| compound | symmetry | theory | result |
|---|---|---|---|
| Zn3As2P4 | P-43m | PET-MAD-S 1.6 (machine-learned potential) | shear modulus (Hill average) 21.17 GPa; Young's modulus (Hill average) 57.76 GPa; elastic constant C11 104.0 GPa; elastic constant C12 54.28 GPa; elastic constant C44 19.01 GPa; highest zone-centre vibration of the computed cell 328.8 cm⁻¹ |
| Al₂AsIn₂P₃ | Cmm2 | GFN1-xTB (tight binding) | shear modulus (Hill average) 23.16 GPa; Young's modulus (Hill average) 62.37 GPa; Poisson's ratio (Hill average) 0.346; Vickers hardness (empirical estimate) 3.497 GPa; longitudinal speed of sound in a polycrystal 4.992 km/s; transverse speed of sound in a polycrystal 2.421 km/s |